DFT results

- GeMg3O4 in R-3m: PBEsol+U electron band mass 0.98 m₀
- CdBe2S2Se in R3m: DFT (PBEsol) electron band mass 0.23 m₀